DFT results

| Crystal | Symmetry | Case | Functional | Remark | Result |
|---|---|---|---|---|---|
| (100) SrMg$_2$InSn surface | I4mm | slab thickness = 4.7 Å | HSE06 | - | theoretical E$_{gap}$ 0.00 eV |
| Ta$_{16}$Ru$_2$C$_9$ | R3m | distant pair | HSEsol | - | density of states within about 0.4 eV of the Fermi energy 0.330 states/eV per atom |
| (110) Fe$_2$Pd$_3$Au surface | P4/mmm | slab thickness = 5.8 Å | HSE06 | - | magnetization M 1.29 μB/atom |
| K3OBr | P4/mbm | (100) surface, 18.2 Å film | HISS | - | electron affinity χ 0.60 eV |
| Ba$_5$V$_5$O$_{14}$ | P-3m1 | Hf-for-vanadium substitution (site 2 of 3), substituted fraction x = 1/5 | AM05 | - | density of states within about 0.4 eV of the Fermi energy 0.356 states/eV per atom; DOS spin polarization near E$_F$ 57.71 %; total magnetic moment per cell 3.999 μB; maximum spin magnetic moment on a single atom 1.574 μB |
| ZrTaC$_2$ | P3m1 | neutral vacant C site (site 3 of 6), relative to the pure elements, supercell of 36 atoms | MS-PBEl | doubtful: it includes the strain energy of another functional's geometry | ΔE$_f$ 0.33 eV |
| ThOI$_2$ | R3m | La-for-Th substitution, substituted fraction x = 1/7 | r²SCAN+D3(BJ) | - | theoretical widest band gap in the vicinity of the Fermi level 1.967 eV; theoretical E$_{LUMO}$ − E$_{HOMO}$ 0.000 eV |
| NiCuAl$_2$ | Fm-3m | Fe-for-Al substitution, substituted fraction x = 1/16 | SOGGA | - | density of states within about 0.4 eV of the Fermi energy 0.318 states/eV per atom; DOS spin polarization near E$_F$ -12.20 %; total magnetic moment per cell 3 μB; maximum spin magnetic moment on a single atom 2.561 μB |
| Fe$_2$Si | P-3m1 | Sb-for-Si substitution, 8.33% Sb doping | r²SCAN | doubtful | lattice parameter a 3.940 angstrom; c-axis length 4.879 angstrom; mean dopant-site bond length (CN = 8) 2.492 angstrom; relative change in volume per atom 3.087 % |
| (10-10) Mg$_2$Cu$_3$P surface | P6$_3$/mmc | slab thickness = 12.9 Å | PBEsol | doubtful | electron work function 3.87 eV |
| Mn$_3$Rh$_2$Se$_8$ | C2/m | - | PBEsol+DMFT | not the ground state | maximum dynamically screened moment of a d shell in the paramagnetic state 4.408 μB; largest instantaneous d-shell magnetic moment 4.462 μB |
| TiMo7 | P4/mmm | V substituting for Mo (site 2 of 4), 1 in 28 | HSE06 | - | density of states within about 0.4 eV of the Fermi energy 0.432 states/eV per atom |
| (10-10) Sr$_2$Mg$_6$Sn$_3$ surface | P-62m | slab thickness = 22.4 Å | HSE06 | - | electron work function 3.37 eV |
| Y$_5$Sc$_3$C$_2$N$_2$S$_4$ | Cm | - | HSE06 | - | density of states within about 0.4 eV of the Fermi energy 0.212 states/eV per atom; mixing enthalpy with respect to P2/m Y$_4$CNS$_2$ and P2/m Sc$_4$CNS$_2$ 32.84 meV/atom |
| (11-20) MoNi$_2$Si$_3$ surface | R3m | slab thickness = 3.7 Å | PBEsol | - | density of states within about 0.2 eV of the Fermi energy 0.648 states/eV per atom |
| Ag2SbTe2Se | Cmc21 | (010) surface, 10.8 Å film | r²SCAN | - | theoretical E$_{gap}$ 0.00 eV |